Computed values

We ran PW6B95-D3(BJ)//ωB97X-D3(BJ) on the reactant-side complex (gas-phase ligand exchange, NbHCl4 + BH3 → NbH2Cl3 + BH2Cl) (S = 0) (remark: not checked against measurements) and found that its enthalpy at 298 K relative to the separated reactants is -133.5 kJ/mol.
When the reactant complex of the gas-phase reaction MoOCl4 + Si(OH)3(Si(OH)3) → MoO(Si(OH)3)Cl3 + SiCl(OH)3 (singlet; second reactant: a molecular model of an oxygen vacancy, which is an Si-Si bond; surface modeled: silica) is calculated with r2SCAN-D4//ωB97X-D3(BJ) (remark: not checked against measurements), the enthalpy at 298 K relative to the separated reactants is -68.3 kJ/mol.
When the reactant complex of the gas-phase protolysis Sc(acac)3 + CH3OH → Sc(CH3O)(acac)2 + Hacac (singlet; Hacac: acetylacetone (enol), acac: acetylacetonate) is calculated with r2SCAN-D4//ωB97X-D3(BJ) (remark: not checked against measurements), the enthalpy at 298 K relative to the separated reactants is -37.3 kJ/mol.
When the pre-reactive complex for the protonolysis reaction Hf(CH3O)4 + N2H4 → Hf(NH2NH)(CH3O)3 + CH3OH in the gas phase (S = 0) is calculated with PBE0-D3(BJ)//ωB97X-D3(BJ) (remark: not checked against measurements), the enthalpy at 298 K relative to the separated reactants is -67.0 kJ/mol.
We ran r2SCAN-D4//ωB97X-D3(BJ) on the product complex of the gas-phase oxygen transfer MoBr4 + N2O → MoOBr4 + N2 (total spin 1) (remark: not checked against measurements) and found that its enthalpy at 298 K relative to the separated reactants is -194.9 kJ/mol.
When the reactant-side complex (gas-phase ligand exchange, InF3 + GeH4 → InHF2 + GeH3F) (S = 0) is calculated with PBE0-D3(BJ)//ωB97X-D3(BJ) (remark: not checked against measurements), the enthalpy at 298 K relative to the separated reactants is -32.4 kJ/mol.
We ran PBE0-D3(BJ)//ωB97X-D3(BJ) on the encounter complex of PtCl2(CO) and Cl2 en route to the oxidative-addition product PtCl4(CO) in the gas phase (S = 0) (remark: not checked against measurements) and found that its enthalpy at 298 K relative to the separated reactants is -74.6 kJ/mol.
We ran ωB97M-V//ωB97X-D3(BJ) on the reactant-side complex (gas-phase ligand exchange, HfF4 + SiCl(CH3)3 → HfClF3 + SiF(CH3)3) (S = 0) (remark: not checked against measurements) and found that its enthalpy at 298 K relative to the separated reactants is -43.5 kJ/mol.